Calculated properties

Hf2NbMn8Al (P3m1) by r²SCAN -> a 4.794 Å, c 8.100 Å